Simulation summary

Calculations on an N vacancy near the interface of Si3N4 on Si(001) (3.2 Å into the amorphous Si3N4 from interface 1, at a site bonded to 3 Si) with HISS (remark: one site in one model; a metastable level in HSE06; the same calculation in HSE06 missed its lab check) yield a transition level above valence band of Si (+1/0) of 0.83 eV.

Calculations on Ge-substituted InGaZnO4 (R3m, 11.1% of the Zn sublattice, 1.4×10²¹ cm⁻³) (periodically doped crystal, Ga and Zn segregated by layer, neutral dopants, cell held at the pristine r2SCAN size and shape, no spin-orbit interaction) with r2SCAN meta-GGA (remark: not checked against measurements) yield a Fermi level above the conduction band edge of 1.868 eV.

Calculations on AuAl (P21/m) (0.2 at.% excess Al, cell with β = 92°) with r2SCAN + transition-state theory with r2SCAN vibrations (remark: this method missed its lab check on diffusion in compounds; a lower path may exist) yield a Arrhenius activation energy at 300 °C of the net-transport (not tracer) diffusivity of whole formula units (across (001)) of 1.96 eV, a log10 of the net-transport (not tracer) diffusivity of whole formula units in cm²/s at 100 °C (across (001)) of -25.5, a log10 of the net-transport (not tracer) diffusivity of whole formula units in cm²/s at 300 °C (across (001)) of -17.5, a log10 of the net-transport (not tracer) diffusivity of whole formula units in cm²/s at 400 °C (across (001)) of -14.9, a prefactor of the net-transport (not tracer) diffusivity of whole formula units (across (001)) of 0.6 cm²/s and an activation volume of the net-transport (not tracer) diffusivity of whole formula units (across (001)) of 0.89 atomic volumes.

With r2SCAN+rVV10, we obtain for the reaction Mg(OCH3)* + Cl* + CH3OH(g) → Mg(OCH3)2* + HCl(g) at a top Mg atom (originally bonded to 5 Cl) on MgCl2 surface with (10-14) orientation (1.56 nm² supercell) (remark: not checked against measurements) a reaction energy of the ligand's uptake of 0.26 eV.

Calculations on RuCp2 adsorbed on bare wurtzite ZnO(10-10) (coverage 0.75 per nm², intact) with r2SCAN+rVV10 (remark: not checked against measurements) yield an adsorption energy (negative if bound) of -1.10 eV.

Calculations on a vacancy on the O sublattice (VO) in ferroelectric orthorhombic hafnium oxide (charge -1, spin 1/2, on the O site with 4 Hf at a mean 2.18 Å, about C1 symmetry, nucleus: Hf with 6 O at 2.04 to 2.23 Å, 3.38 Å from the atom with the most spin) with HSE06 hybrid DFT (remark: hardly checked against measurements for such a metal; the electron may be partly the host's own; the orbital term is left out, and may be large; the isotropic part lacks core polarization) yield a principal ¹⁷⁷Hf hyperfine value (smallest in size) of 66.8 MHz, a principal ¹⁷⁷Hf hyperfine value (middle in size) of 70.5 MHz and a principal ¹⁷⁷Hf hyperfine value (largest in size) of 85.3 MHz.

Calculations on MoCl5 adsorbed on a full inhibitor layer of butylphosphonic acid (bound by BuPO3H2 → PC4H10O3* + ½ H2; 5.6 per nm²) on TiN(100) (clean surface) (cell footprint 1.78 nm², gas pressure set to 10 Pa) with transition-state theory on rev-vdW-DF2//r2SCAN+rVV10 (remark: not checked against measurements; the adsorbed precursor is ionized, so this holds only at about one per cell; with estimated vibrations) yield a log10 of the equilibrium fractional coverage by the intact molecule, ignoring reactions (400 °C) of -6.6.

Calculations on a H interstitial defect (H(i)) in orthorhombic Si2N2O (disilicon dinitride oxide) (#36) (most stable configuration of each charge state) with HSE06 hybrid DFT (remark: not checked against measurements) yield a transition level above the valence band top at a hydrostatic volume change of -1.5% (+1/-1) of 3.859 eV, a transition level above the valence band top at a hydrostatic volume change of +1.5% (+1/-1) of 3.750 eV, a transition level above the valence band top at -2% biaxial strain in the (001) plane (+1/-1) of 4.004 eV, a transition level above the valence band top at +2% biaxial strain in the (001) plane (+1/-1) of 3.683 eV, a transition level above the valence band top at -1% strain under uniaxial stress along [100] (+1/-1) of 3.853 eV and a transition level above the valence band top at +1% strain under uniaxial stress along [100] (+1/-1) of 3.743 eV.